Computed values

W₈Mo in I4/mmm, No. 139 | DFT-PBEsol | bulk modulus 319 GPa
In₃Ga₅P₇Sb in Pm, No. 6 | hybrid DFT (HSE06) | calculated widest gap near the Fermi level 0.302 eV | calculated gap between filled and empty levels 0.302 eV